Calculations on Al on In's site in bixbyite In2O3 (space group Ia-3) (charge +1, spin 1/2, on the In site with 6 O at a mean 2.19 Å, about C2 symmetry, nucleus: In with 6 O at 2.17 to 2.25 Å, 4.84 Å from the atom with the most spin, mean of 2 alike) with HSE06 (remark: the isotropic part lacks core polarization) yield a ¹¹⁵In isotropic hyperfine constant of -7.59 MHz and an axial component of the ¹¹⁵In hyperfine tensor, (A∥ − a_iso)/2 of 0.27 MHz.